{"formula": "4H-SiC", "sg": "P63mc", "case": "vacancy of Si next to a vacancy of Si, on the hexagonal site of Si and the quasi-cubic site of Si, net spin 6 μB at charge -2 and 5 μB at charge -3, in a metastable form at charge -2 and -3", "xc": "DD-r2SCAN", "remark": "the same atoms are lower as another defect; the pair isn't bound at some charges; such values missed their lab check", "Franck–Condon energy EFC in final charge state -2, from the ground-state geometry of initial charge state -3 [eV]": 0.34, "dimensionless Huang–Rhys coupling constant S for the defect relaxing in charge state -2 from its charge -3 geometry": 5.0, "effective phonon energy ħΩ in charge state -2, along the -2/-3 configuration coordinate [meV]": 60, "Franck–Condon energy EFC in final charge state -3, from the ground-state geometry of initial charge state -2 [eV]": 0.35, "dimensionless Huang–Rhys coupling constant S for the defect relaxing in charge state -3 from its charge -2 geometry": 4.7, "effective phonon energy ħΩ in charge state -3, along the -2/-3 configuration coordinate [meV]": 65}
{"formula": "diamond-cubic Ge", "sg": "Fd-3m, no. 227", "case": "vanadium in an interstitial position, net spin 3 μB at charge +2 and 4 μB at charge +1", "xc": "r2SCAN", "remark": "such values missed their lab check", "Franck–Condon energy EFC in final charge state +2, from the ground-state geometry of initial charge state +1 [eV]": 0.01, "dimensionless Huang–Rhys coupling constant S for the defect relaxing in charge state +2 from its charge +1 geometry": 0.79, "effective phonon energy ħΩ in charge state +2, along the +2/+1 configuration coordinate [meV]": 17, "Franck–Condon energy EFC in final charge state +1, from the ground-state geometry of initial charge state +2 [eV]": 0.01, "dimensionless Huang–Rhys coupling constant S for the defect relaxing in charge state +1 from its charge +2 geometry": 0.75, "effective phonon energy ħΩ in charge state +1, along the +2/+1 configuration coordinate [meV]": 17}
{"formula": "low quartz (O2Si)", "case": "Cu in an interstitial position, net spin 1 μB at charge +2 and 0 μB at charge +1, in a metastable form at charge +1", "xc": "HSE06", "remark": "such values missed their lab check", "Franck–Condon energy EFC in final charge state +2, from the ground-state geometry of initial charge state +1 [eV]": 1.24, "dimensionless Huang–Rhys coupling constant S for the defect relaxing in charge state +2 from its charge +1 geometry": 39, "effective phonon energy ħΩ in charge state +2, along the +2/+1 configuration coordinate [meV]": 25, "Franck–Condon energy EFC in final charge state +1, from the ground-state geometry of initial charge state +2 [eV]": 1.29, "dimensionless Huang–Rhys coupling constant S for the defect relaxing in charge state +1 from its charge +2 geometry": 46, "effective phonon energy ħΩ in charge state +1, along the +2/+1 configuration coordinate [meV]": 22}
{"formula": "c-Si", "case": "Mg in an interstitial position, net spin 0 μB at charge +2 and 1 μB at charge +1", "xc": "HISS", "remark": "depends on the cell's size; such values missed their lab check", "Franck–Condon energy EFC in final charge state +2, from the ground-state geometry of initial charge state +1 [eV]": 0.01, "dimensionless Huang–Rhys coupling constant S for the defect relaxing in charge state +2 from its charge +1 geometry": 0.17, "effective phonon energy ħΩ in charge state +2, along the +2/+1 configuration coordinate [meV]": 33, "Franck–Condon energy EFC in final charge state +1, from the ground-state geometry of initial charge state +2 [eV]": 0.01, "dimensionless Huang–Rhys coupling constant S for the defect relaxing in charge state +1 from its charge +2 geometry": 0.16, "effective phonon energy ħΩ in charge state +1, along the +2/+1 configuration coordinate [meV]": 32}
{"formula": "polar orthorhombic HfO2", "sg": "Pca21, no. 29", "case": "O vacancy, on the O site with 4 Hf neighbours at a mean 2.18 Å, net spin 0 μB at charge 0 and 1 μB at charge -1", "xc": "r2SCAN", "remark": "from an extrapolated curve; such values missed their lab check", "Franck–Condon energy EFC in final charge state -1, from the ground-state geometry of initial charge state 0 [eV]": 0.69, "dimensionless Huang–Rhys coupling constant S for the defect relaxing in charge state -1 from its charge 0 geometry": 20}
{"formula": "monoclinic Ga2O3", "case": "O vacancy complexed with H in an interstitial position, on the O site with 3 Ga neighbours at a mean 1.91 Å, net spin 0 μB at charge +3 and 1 μB at charge +2, in a metastable form at charge +3", "xc": "DD-r2SCAN", "remark": "it has rearranged away from the named sites; one charge is never the lowest (negative U); the pair isn't bound at some charges; such values missed their lab check", "Franck–Condon energy EFC in final charge state +3, from the ground-state geometry of initial charge state +2 [eV]": 1.96}
{"formula": "zinc-blende Si0.5Ge0.5", "sg": "F-43m, no. 216", "case": "F in an interstitial position, an ordered alloy, net spin 0 μB at charge +1 and 1 μB at charge 0", "xc": "r2SCAN", "remark": "the same atoms are lower as another defect; one charge is never the lowest (negative U); such values missed their lab check", "Franck–Condon energy EFC in final charge state +1, from the ground-state geometry of initial charge state 0 [eV]": 0.27, "dimensionless Huang–Rhys coupling constant S for the defect relaxing in charge state +1 from its charge 0 geometry": 16, "effective phonon energy ħΩ in charge state +1, along the +1/0 configuration coordinate [meV]": 17, "effective phonon energy ħΩ in charge state 0, along the +1/0 configuration coordinate [meV]": 14, "full width at half maximum of the emission band at 0 K for hole capture at charge 0 [eV]": 0.15}
{"formula": "GaInO4Zn", "sg": "P2/m, no. 10", "case": "F in an interstitial position complexed with H in an interstitial position, with its cations ordered, net spin 1 μB at charge +1 and 0 μB at charge 0", "xc": "r2SCAN", "remark": "the same atoms are lower as another defect; one charge would lose its carrier to a band; from an extrapolated curve; such values missed their lab check", "Franck–Condon energy EFC in final charge state +1, from the ground-state geometry of initial charge state 0 [eV]": 0.87, "dimensionless Huang–Rhys coupling constant S for the defect relaxing in charge state +1 from its charge 0 geometry": 36}
{"formula": "tetragonal GeO2", "case": "substitutional Ti impurity at the Ge site, net spin 0 μB at charge 0 and 1 μB at charge -1", "xc": "r2SCAN", "remark": "one charge would lose its carrier to a band; from an extrapolated curve; such values missed their lab check", "Franck–Condon energy EFC in final charge state -1, from the ground-state geometry of initial charge state 0 [eV]": 0.60, "dimensionless Huang–Rhys coupling constant S for the defect relaxing in charge state -1 from its charge 0 geometry": 8.3}
{"formula": "beta-Si3N4", "sg": "P63/m", "case": "Sb on N's site, on the N site with 3 Si neighbours at a mean 1.74 Å, net spin 1 μB at charge -3 and 0 μB at charge -4", "xc": "HSE06", "remark": "it has rearranged away from the named sites; one charge is never the lowest (negative U); an unsure charge correction; such values missed their lab check", "Franck–Condon energy EFC in final charge state -3, from the ground-state geometry of initial charge state -4 [eV]": 0.84, "dimensionless Huang–Rhys coupling constant S for the defect relaxing in charge state -3 from its charge -4 geometry": 34, "effective phonon energy ħΩ in charge state -3, along the -3/-4 configuration coordinate [meV]": 19, "Franck–Condon energy EFC in final charge state -4, from the ground-state geometry of initial charge state -3 [eV]": 0.86, "dimensionless Huang–Rhys coupling constant S for the defect relaxing in charge state -4 from its charge -3 geometry": 31, "effective phonon energy ħΩ in charge state -4, along the -3/-4 configuration coordinate [meV]": 22}
{"formula": "c-In2O3", "case": "substitutional vanadium impurity at the In site, on the In site with 6 O neighbours at a mean 2.19 Å, net spin 1 μB at charge +1 and 2 μB at charge 0", "xc": "DD-r2SCAN", "remark": "such values missed their lab check", "Franck–Condon energy EFC in final charge state +1, from the ground-state geometry of initial charge state 0 [eV]": 1.11, "dimensionless Huang–Rhys coupling constant S for the defect relaxing in charge state +1 from its charge 0 geometry": 21, "effective phonon energy ħΩ in charge state +1, along the +1/0 configuration coordinate [meV]": 51, "Franck–Condon energy EFC in final charge state 0, from the ground-state geometry of initial charge state +1 [eV]": 1.27, "dimensionless Huang–Rhys coupling constant S for the defect relaxing in charge state 0 from its charge +1 geometry": 26, "effective phonon energy ħΩ in charge state 0, along the +1/0 configuration coordinate [meV]": 46}
{"formula": "monoclinic ZrO2", "sg": "P21/c", "case": "Ru on Zr's site, net spin 1 μB at charge -3 and 0 μB at charge -4, in a metastable form at charge -3", "xc": "DD-r2SCAN", "remark": "one charge is never the lowest (negative U); a lower electronic state was found; such values missed their lab check", "Franck–Condon energy EFC in final charge state -3, from the ground-state geometry of initial charge state -4 [eV]": 1.72, "Franck–Condon energy EFC in final charge state -4, from the ground-state geometry of initial charge state -3 [eV]": 1.67}
{"formula": "wurtzite GaN", "sg": "P63mc", "case": "As on Ga's site, net spin 0 μB at charge +2 and 1 μB at charge +1", "xc": "r2SCAN", "remark": "one charge is never the lowest (negative U); such values missed their lab check", "Franck–Condon energy EFC in final charge state +2, from the ground-state geometry of initial charge state +1 [eV]": 1.23, "dimensionless Huang–Rhys coupling constant S for the defect relaxing in charge state +2 from its charge +1 geometry": 19, "effective phonon energy ħΩ in charge state +2, along the +2/+1 configuration coordinate [meV]": 64, "effective phonon energy ħΩ in charge state +1, along the +2/+1 configuration coordinate [meV]": 42, "full width at half maximum of the emission band at 0 K for hole capture at charge +1 [eV]": 0.62}
{"formula": "alpha-Al2O3", "case": "Au in an interstitial position, net spin 0 μB at charge +5 and 1 μB at charge +4", "xc": "HSE06", "remark": "the same atoms are lower as another defect; one charge is never the lowest (negative U); an unsure charge correction; such values missed their lab check", "Franck–Condon energy EFC in final charge state +5, from the ground-state geometry of initial charge state +4 [eV]": 1.41, "dimensionless Huang–Rhys coupling constant S for the defect relaxing in charge state +5 from its charge +4 geometry": 19, "effective phonon energy ħΩ in charge state +5, along the +5/+4 configuration coordinate [meV]": 66, "Franck–Condon energy EFC in final charge state +4, from the ground-state geometry of initial charge state +5 [eV]": 1.58, "dimensionless Huang–Rhys coupling constant S for the defect relaxing in charge state +4 from its charge +5 geometry": 23, "effective phonon energy ħΩ in charge state +4, along the +5/+4 configuration coordinate [meV]": 61}